Calculations on a single Ir adatom on Ir(111) under 3% of biaxial compression with r2SCAN+rVV10 yield a distance to the nearest Ir atom (at the easiest hop's saddle) of 2.42 Å, a height above the clean surface's outermost atom (at the easiest hop's saddle) of 2.00 Å, a Bader charge (at the easiest hop's saddle) of -0.02 e and a magnitude of its Hirshfeld spin moment (at the easiest hop's saddle) of 1.12 μB.